With r²SCAN+U+rVV10, we obtain for MnOF₂ in P1̄ a distance to the convex hull of 165 meV per atom and a mass density of 2.92 g/cc.